Computed values

r2SCAN ΔSCF on r2SCAN+rVV10 geometries run on bare Mo(110) surface, Mo atom (in F4Mo; bonded to 4 F, and to Mo of the surface) of reacted MoF6 (split into F4Mo (on Mo) and 2 × F (on Mo)), θ = 0.89 nm⁻² (remark: its lab check passed, but had no case like this; other products may be lower; less sure for a transition metal in a compound) finished: EB(Mo 3d5/2) (EF = 0, calibrated to one experimental line) = 228.96 eV, Mo 3d5/2 CLS relative to the substrate component = 1.06 eV, Mo 3d5/2 core-level shift excluding final-state screening, relative to the same line of the substrate = 1.55 eV, final-state component of the Mo 3d5/2 CLS (referenced to the substrate line) = -0.49 eV